At the r²SCAN-D4//ωB97X-D3(BJ) level, the gas-phase dissociation MoO2(NMe2) → MoO2 + NMe2 (remark: not checked against measurements) shows a bond dissociation energy at 0 K of 3.78 eV.
According to r²SCAN+rVV10//rev-vdW-DF2, Rh–ring bond cleavage in adsorbed Rh(cyclo[CH₂CH₂CHCHCH₂CHCHCH]) on Rh(111), giving Rh* and cyclo[CH₂CH₂CHCHCH₂CHCHCH]* (remark: this method puts whole depositions too far uphill; the slab's lower magnetic state isn't used) has a reaction energy (each species adsorbed separately) of -0.02 eV.
At the RPBE//r²SCAN+rVV10 level, the etch step (*O)2SiCl2 + Cl2(g) → (*O)SiCl3 + *OCl (Cl2 breaking the Si-O back bond) on hydroxylated (0001) surface of α-quartz SiO₂ with 9.7 geminal Si-OH groups per nm² (in-plane cell area of 1.44 nm²) (remark: not checked against measurements) shows an adsorption energy before reaction (negative if bound) of 0.17 eV and a reaction energy (from the separated reactants to the product) of 2.84 eV.
According to r²SCAN, Si_ad on Si-terminated OsSi(111) (CsCl type) (unreconstructed surface, lowest-energy termination) (remark: this method missed its lab check on pure metals' adatoms; this ideal face wouldn't be stable in equilibrium; uses lower magnetic states in which it wasn't relaxed) has a migration barrier of 0.62 eV.
At the RPBE level, the Σ7 (41-50)[0001] symmetric tilt grain boundary in hcp Ru (remark: the same calculation in r2SCAN missed its lab check) shows a grain boundary energy of 1.870 J/m².
According to r²SCAN+rVV10//rev-vdW-DF2, the surface reaction CH₃CH(CH₃)NC(CH₃)N_ads → CH₃CH(CH₂)NC(CH₃)N_ads + H_ads on CoAl(110), Al/Co termination (remark: the same calculation in rev-vdW-DF2 missed its lab check; the energy of spin polarization is rev-vdW-DF2's; the slab's lower magnetic state isn't used) has an activation barrier from the adsorbed reactant of 0.31 eV.
According to r²SCAN+rVV10, MoOF4 adsorbed on TiN(111) with a full monolayer of O at the next-layer N lattice sites and 1/3 ML H bonded to O (supercell area of 0.93 nm²) (remark: crowded by its periodic images; the adsorbed molecule is an ion) has a change in the cell's dipole moment on adsorption (positive if its positive end points outward) of -1.09 e Å, a change in work function on adsorption of 2.13 eV, a zero-point correction to the adsorption energy of -0.02 eV and a harmonic entropy of adsorption (250 °C, 1 bar) of -175 J/(mol K).
According to ωB97M-V//ωB97X-D3(BJ), gaseous CaO (name: calcium monoxide) (remark: not checked against measurements) has a vertical ionization energy of 6.74 eV, an adiabatic ionization energy of 6.52 eV, a vertical electron affinity of 0.73 eV, an adiabatic electron affinity of 0.81 eV and an anion vertical detachment energy of 0.84 eV.